{"compound": "a shorted capacitor of wurtzite GaN (0001) between VO2-ended SrVO3(001) electrodes", "system": "8 cation planes thick, cubic perovskite SrVO3 strained to fit the film, abrupt single-domain model", "method": "RPBE on r2SCAN+rVV10 geometries", "remark": "the same calculation in r2SCAN+rVV10 missed its lab check; an electrode reconstructed; sensitive to spin; a band edge is near the Fermi level in r2SCAN+rVV10, so carriers may spill into the film; includes any change in the interface's bonding", "change in electron barrier height on polarisation reversal (pointing away from the electrode minus towards it) [eV]": 1.49}
{"compound": "(001)-oriented polar orthorhombic HfO2 (space group Pca2_1) between short-circuited (110)-oriented tungsten electrodes", "system": "8 cation planes thick, bcc W strained to fit the film, abrupt single-domain model, polarization counted from cubic fluorite, with 1/2 N added for each outermost cation at its top interface, at the top electrode", "method": "LDA on r2SCAN+rVV10 geometries", "remark": "the same calculation in r2SCAN+rVV10 missed its lab check; includes any change in the interface's bonding", "change in electron barrier height on polarisation reversal (pointing away from the electrode minus towards it) [eV]": -0.04}
{"compound": "(001)-oriented polar orthorhombic Hf0.5Zr0.5O2 (space group Pca2_1) between short-circuited (110)-oriented molybdenum electrodes", "system": "8 cation planes thick, ordered alloy, bcc Mo strained to fit the film, single domain, polarization counted from cubic fluorite, with Si in place of all the outermost cations at its top interface, at the top electrode", "method": "TASK on r2SCAN+rVV10 geometries", "remark": "the same calculation in r2SCAN+rVV10 missed its lab check; an interface reacted; includes any change in the interface's bonding", "change in electron barrier height on polarisation reversal (pointing away from the electrode minus towards it) [eV]": 0.79}
{"compound": "a shorted capacitor of polar (Pca21) ZrO2 (001) between RuAl(110) electrodes", "system": "8 cation planes thick, CsCl-type RuAl strained to fit the film, abrupt single-domain model, polarization counted from cubic fluorite", "method": "PBEsol on r2SCAN+rVV10 geometries", "remark": "the same calculation in r2SCAN+rVV10 missed its lab check; includes any change in the interface's bonding", "change in electron barrier height on polarisation reversal (pointing away from the electrode minus towards it) [eV]": -0.39}